| Crystal | Symmetry | System | Functional | Result |
|---|---|---|---|---|
| AgHgPd$_{2}$ | No. 139 | spin-orbit: if heavy | the Boltzmann equation for a metal (r²SCAN, scaled by Ziman's formula, with PBEsol's spin-orbit correction) | ρ$_{ph}$(77 K) from Ziman's formula (r2SCAN, with any SOC correction) 0.49 μΩ·cm |
| Cl$_{6}$Fe$_{4}$O$_{10}$PbSr$_{6}$(001) surface | No. 123 | - | r²SCAN+U | surface energy 0.03 J m-2 |
| Nb$_{3}$O$_{20}$V$_{5}$ | No. 1 | - | r²SCAN+U | G-modulus 32 GPa; E-modulus 76 GPa |
| GeSiTc$_{8}$ | No. 38 | - | r²SCAN | mass per unit volume 10.46 g/cm^3; crystal binding energy relative to isolated atoms 5.93 eV/atom; total DOS at the Fermi energy 0.791 per eV per atom |
| Ba3WO6 | I4/m | - | r²SCAN+U | mass per unit volume 6.90 g/cm^3; ΔE vs. competing phases 27 meV per atom |
| Ba$_{7}$HfO$_{21}$Ti$_{6}$ | No. 146 | - | r²SCAN, of the electrons alone, at long wavelengths | refractive index anisotropy (Δn) 0.076; refractive index n 2.273 |
| Mg$_{3}$S$_{2}$Se | No. 44 | temperature: 300 | Boltzmann equation in PET-MAD, on a structure that the potential relaxed and DFT didn't | orientationally averaged κ$_{ph}$ at room temperature from the BTE with MLIP force constants 17.66 W/m-K; maximum directional lattice thermal conductivity κ$_{lat}$ at room temperature (BTE with MLIP force constants) 22.19 W/m-K; lattice thermal conductivity along the least conductive direction at room temperature (BTE, machine-learned potential) 15.10 W/m-K; lattice thermal conductivity anisotropy ratio κ$_{max}$/κ$_{min}$ at room temperature (BTE, machine-learned potential) 1.47; average isotopically pure lattice thermal conductivity at room temperature (BTE, machine-learning potential) 18.86 W/m-K; mean relative phonon linewidth at room temperature (BTE, machine-learning potential) 0.63 % |
| In7AlSb8 | F-43m | (100) surface | r²SCAN+rVV10 | surface energy 0.69 J m-2 |
| AsLaO | No. 63 | - | GGA-PBEsol | magnetic moment per atom 0.00 μ_B/atom |
| Pt$_{5}$Si$_{3}$(10$\bar{2}$) surface | No. 12 | - | r²SCAN | surface energy 1.29 J m-2 |
| AlBe$_{2}$LiS$_{4}$ | No. 82 | temperature: 300, grain: 20 | r²SCAN | c-axis lattice thermal conductivity at room temperature from the Boltzmann transport equation with r2SCAN 35.27 W/m-K |
| BeCl$_{2}$HK | No. 62 | - | r²SCAN | ΔE$_{f}$ -1.43 eV/atom |